{"compound": "Ru", "space_group": "P63/mmc", "system": "N migration by the interstitial mechanism, at the highest saddle for diffusion along [001], N next to 3 Ru", "method": "r²SCAN", "minimum N-Ru distance [Å]": 1.82, "distance between the N atom and the closest Ru site of the perfect lattice [Å]": 1.56, "jump length λ of the nitrogen atom [Å]": 2.13}